Simulation summary

r2SCAN+rVV10 with HSE06 band edges gives a zinc substitutional on bismuth in rhombohedral bismuth telluride [#166] (Δμi = 0 for all elements, relative to the elemental phases) (remark: not checked against measurements) a formation energy with the Fermi level at midgap of 0.17 eV and a most stable charge state with the Fermi level at midgap of -1 e.
HSE06 predicts that a platinum substitutional on indium in ordered In0.125Al0.875N [#8] (ordered compound, μi set to the pure elements) (remark: a hybrid suits this metal reservoir poorly; not checked against measurements) has a formation energy with the Fermi level at midgap of 3.86 eV, a most stable charge state with the Fermi level at midgap of 0.00 e, a defect formation energy at the valence band maximum (q = +2) of 1.71 eV, a defect formation energy at the valence band maximum (q = +1) of 2.37 eV, a defect formation energy at the valence band maximum (q = 0) of 3.86 eV and a defect formation energy at the valence band maximum (q = -1) of 6.60 eV.
r2SCAN with HSE06 band edges gives Gd on Sr's site in cubic SrTiO3 [Pm-3m] (with the pure elements as reservoirs) (remark: the guest's 4f shell is frozen; not checked against measurements) a formation energy with the Fermi level at midgap of -2.00 eV and a most stable charge state with the Fermi level at midgap of 1 e.
HSE06 gives molybdenum in an interstitial position in BiSbTe3 [#10] (ordered compound, μi set to the pure elements) (remark: an unsure finite-size correction; a lower state may be missing; a hybrid suits this metal reservoir poorly; not checked against measurements) a formation energy with the Fermi level at midgap of 1.47 eV, a most stable charge state with the Fermi level at midgap of 3 e, a defect formation energy at the valence band maximum (q = +3) of 0.52 eV, a defect formation energy at the valence band maximum (q = +1) of 1.56 eV and a defect formation energy at the valence band maximum (q = 0) of 2.17 eV.
HSE06 predicts that a zirconium substitutional on silicon in HfSiO4 (hafnium silicate) [#141] (Δμi = 0 for all elements, relative to the elemental phases) (remark: a hybrid suits this metal reservoir poorly; not checked against measurements) has a formation energy with the Fermi level at midgap of 1.13 eV, a most stable charge state with the Fermi level at midgap of 0.00 e, a defect formation energy at the valence band maximum (q = 0) of 1.13 eV, a defect formation energy at the valence band maximum (q = -2) of 14.33 eV and a defect formation energy at the valence band maximum (q = -4) of 28.29 eV.
rev-vdW-DF2 with HSE06 band edges gives an iridium substitutional on indium in ordered In0.25Al0.75As [#215] (ordered compound, μi set to the pure elements) (remark: not checked against measurements) a formation energy with the Fermi level at midgap of 2.40 eV and a most stable charge state with the Fermi level at midgap of 0.00 e.
HSE06 predicts that Si on S's site in Ge4Se3S [P-1] (an ordered alloy, with the pure elements as reservoirs) (remark: not checked against measurements) has a formation energy with the Fermi level at midgap of 2.36 eV, a most stable charge state with the Fermi level at midgap of -2 e, a defect formation energy at the valence band maximum (q = +2) of 2.07 eV, a defect formation energy at the valence band maximum (q = 0) of 2.61 eV and a defect formation energy at the valence band maximum (q = -2) of 3.82 eV.
HSE06 gives a magnesium substitutional on germanium in ordered GeSe0.25S0.75 [#2] (ordered alloy, Wyckoff site 2i with 3 S neighbors at an average distance of 2.44 Å, chemical potentials of the pure elements) (remark: not checked against measurements) a formation energy with the Fermi level at midgap of -1.91 eV, a most stable charge state with the Fermi level at midgap of 0.00 e and a defect formation energy at the valence band maximum (q = 0) of -1.91 eV.